We ran WC on Na2NbSbO6 [R-3] (R-3 order with 100% unlike pairs) (remark: doubtful: it includes the strain energy of another functional's geometry) and found that its formation energy from the elements is -2.1 eV/atom.

When HfNb3Ge4 [No. 59] is calculated with MACE-MPA-0 (machine-learned potential), the formation energy from the elements is -0.3 eV/atom.

We ran RPBE on CsCu4Se3 [P4/mmm] (remark: doubtful: it includes the strain energy of another functional's geometry) and found that its formation energy from the elements is -0.2 eV/atom.

We ran PET-OMat-S (machine-learned potential) on Ga2NP [No. 160] and found that its formation energy from the elements is -0.2 eV/atom.

We ran r²SCAN on Pb2RuNbO6 [No. 123] (remark: doubtful: it includes the strain energy of another functional's geometry) and found that its formation energy from the elements is -1.8 eV/atom.

We ran WC on Zr2MoSnTe8 [No. 10] and found that its formation energy from the elements is -0.4 eV/atom.

We ran GGA-PBEsol on CuRhAl [No. 47] and found that its formation energy from the elements is -0.3 eV/atom.

We ran MACE-MPA-0 (machine-learned potential) on MgTi2O5 [Pmmn] and found that its formation energy from the elements is -3.0 eV/atom. In experiments on MgTi2O5 (Cmcm), the formation enthalpy is -2509.3 kJ/mol (298 K, solution calorimetry).

When Cs2SBrF6 [No. 225] is calculated with GGA-PBEsol, the formation energy from the elements is -1.9 eV/atom.

When TiCr2NbO8 [No. 65] is calculated with GGA-PBEsol, the formation energy from the elements is -2.5 eV/atom.

When PtPd3Si4 [No. 99] is calculated with GGA-PBEsol (remark: doubtful: it includes the strain energy of another functional's geometry), the formation energy from the elements is -0.6 eV/atom.

We ran GGA-PBEsol on ZrTiN2 [No. 166] and found that its formation energy from the elements is -1.9 eV/atom.

When Nb6CN2 [P-3m1] is calculated with GGA-PBEsol, the formation energy from the elements is -0.8 eV/atom.

When Pb3Mn2O7 [No. 139] is calculated with PBE+U, the formation energy from the elements is -1.6 eV/atom.

When AlBN2 [No. 12] is calculated with rVV10, the formation energy from the elements is -0.9 eV/atom.

We ran r²SCAN on Co2Cu [I4/mcm] (remark: doubtful: it includes the strain energy of another functional's geometry) and found that its formation energy from the elements is 0.4 eV/atom.